First-principles data

## Si3Ge5 (No. 215)
TPSS results
remark: doubtful: it includes the strain energy of another functional's geometry
energy of mixing from Ge and Si in the Fd-3m structure: 32.39 meV/atom